fluorinated m-ZrO2(-111) with 18.0 F/nm², reaction Zr(NMe2)* + 3 F* → Zr vacancy + ZrF3(NMe2)(g) at a top Zr atom (originally bonded to 6 F; already out on the surface, 6.4 Å from its lattice site), on a reconstructed surface, cell area 1.33 nm²
functional: RPBE//r²SCAN+rVV10
remark: not checked against measurements; includes a rearrangement of the surface; the surface has many rebuilt forms, and lower ones may exist; the surface is metastable, as it has a lower form
etch product desorption energy: 0.38 eV